Simulation summary

| Formula | Case | Theory | Remark | Ti 2p3/2 relative binding energy (substrate line set to zero) [eV] | Ti 2p3/2 initial-state shift vs. the substrate line [eV] | Ti 2p3/2 final-state shift vs. the substrate line [eV] |
|---|---|---|---|---|---|---|
| TiSi2(001) (Strukturbericht C54, clean surface) | surface Ti atom (bonded to 2 H and 8 Si, and to B of the adsorbate; level with the adsorbate-free surface's top heavy atom) beside intact adsorbed B2H6, adsorbed at an areal density of 0.64/nm² | r2SCAN ΔSCF on r2SCAN+rVV10 geometries | its lab check passed, but had no case like this; the thin slab distorts; the surface is metastable, as it has a lower form; at best metastable, as a reacted form is lower | 0.45 | 0.80 | -0.35 |
| clean TiN(100) surface | surface Ti atom (bonded to H and 5 N; 0.1 Å below the adsorbate-free surface's top heavy atom; one of 4 alike) beside reacted trisilylamine (rearranged), adsorbed at an areal density of 0.86/nm² | r2SCAN ΔSCF on r2SCAN+rVV10 geometries | its lab check passed, but had no case like this; other products may be lower | -0.01 | 0.05 | -0.06 |